Simulation summary

| Formula | Space group | Case | Functional | Remark | Work function φ [eV] |
|---|---|---|---|---|---|
| CaLaPd₄Ga₂ (112̄0) surface | P6̄m2 | film 6.5 angstroms in thickness | hybrid DFT (HSE06) | - | 3.5 |
| BaCo₂Ga₅ (100) surface | Immm | film 6.1 angstroms in thickness | DFT (r2SCAN) | - | 3.5 |
| NiBiTe | P3m1 | (11-20) surface, 12.0 Å film | DFT-PBEsol | - | 4.6 |
| HfIn2 | Cmmm | (010) surface, 13.5 Å film | r2SCAN+SOC | - | 3.9 |
| HfTe₅ | Cm | 2D sheet, N = 3 layers | DFT (LDA) | doubtful | 4.7 |
| ScAgZnAl | F-43m | (110) surface, 9.1 Å film | rVV10 | - | 4.4 |
| Mg4Sn3 | Immm | (100) surface, 8.1 Å film | DFT (LDA) | - | 3.8 |
| W3GeSi5 | I4mm | (110) surface, 9.1 Å film | N12 | - | 4.1 |
| L21 ZrNi₂Ga (110) surface | - | film 10.7 angstroms in thickness | rev-vdW-DF2 | - | 4.1 |
| Au₃CuIn₂Sn₆ (101̄0) surface | P3̄m1 | film 11.4 angstroms in thickness | HISS | - | 4.3 |
| MgZr₂Rh (110) surface | P4mm | film 6.8 angstroms in thickness | DFT (r2SCAN) | - | 3.8 |
| NbFeNiGa | I-4m2 | (100) surface, 5.8 Å film | hybrid DFT (HSE06) | - | 4.2 |
| Ru₂CoAl₂ (001) surface | I4/mmm | film 14.0 angstroms in thickness | DFT (r2SCAN) | - | 3.3 |
| FeIrCo₄ (110) surface | Pmmm | film 6.2 angstroms in thickness | hybrid DFT (HSE06) | not the ground state; doubtful | 5.0 |
| Mg₂Au₄AgAl (112̄0) surface | R3̄m | film 9.1 angstroms in thickness | hybrid DFT (HSE06) | - | 4.4 |
| SrRhCoAs₂ (100) surface | I4̄m2 | film 5.9 angstroms in thickness | DFT (r2SCAN) | - | 4.0 |
| Co₂Pt₂NiAl | - | (010)-cut slab, ca. 7 Å thick, in the ordered crystal's own setting, outermost Al sites occupied by Ru | DFT (LDA) | - | 5.2 |
| ScSbSe | - | (110) film, about 11 Å thick (on the ordered crystal's own axes), with In for the outermost Sc | MS-B86bl | - | 3.6 |
| Sc₃Au₂Cu (110) surface | P4/mmm | film 4.7 angstroms in thickness | hybrid DFT (HSE06) | - | 3.8 |
| Ca₂PdAu | - | (010)-cut slab, ca. 9 Å thick, in the ordered crystal's own setting, outermost Au sites occupied by Cu | DFT-PBEsol | - | 3.0 |
| YMnPdSi₂ | - | (100)-cut slab, approximately 8 Å thick | DFT (r2SCAN) | doubtful | 4.2 |
| Ca₃Sn (101̄0) surface | P6₃/m | film 12.4 angstroms in thickness | DFT-PBEsol | - | 2.8 |
| Ta₇Rh₆ (101̄1) surface | R3̄m | film 8.8 angstroms in thickness | DFT (r2SCAN) | - | 4.3 |
| La3GaSi | P21/m | (010) surface, 9.7 Å film | optB88-vdW | - | 3.4 |
| SrScIn | - | (100) film, about 7 Å thick (on the ordered crystal's own axes), with Sn for the outermost In | hybrid DFT (HSE06) | - | 3.2 |
| LaRuCoB₂ (100) surface | I4̄m2 | film 11.3 angstroms in thickness | HISS+SOC | - | 4.0 |
| NiCu₂Al₃ (110) surface | P4/mmm | film 10.4 angstroms in thickness | HSE03 | - | 4.6 |
| CaPtSiGe₂ (100) surface | I4mm | film 17.4 angstroms in thickness | MVS | - | 4.2 |
| Rh₄Al (110) surface | I4/m | film 4.2 angstroms in thickness | DFT-PBEsol | - | 4.7 |
| Cu₈Sb (110) surface | I4/mmm | film 11.0 angstroms in thickness | hybrid DFT (HSE06) | - | 4.4 |
| TiCrC | R3m | (11-20) surface, 8.9 Å film | hybrid DFT (HSE06) | - | 3.2 |
| Hf₄Se | - | (100)-cut slab, thickness ~8 Å, Ti replacing the outermost Hf atoms | DFT-PBEsol | - | 3.4 |